Calculated properties

formula; symmetry; theory; calculated bandgap energy [eV]
YbIn2Sb2; P-3m1; HSE06; 0.0